Computed values

Q: What does HSE06 give for Ca on Ga's site next to F on O's site in β-Ga2O3 [C2/m] (in its lowest form at each charge) (remark: the supercell may bias an open shell's anisotropy; it may have changed its form; not checked against measurements)?
A: The change in defect formation energy at -2% biaxial strain in the (001) plane for charge state +1, with the Fermi level at the VBM is 445 meV.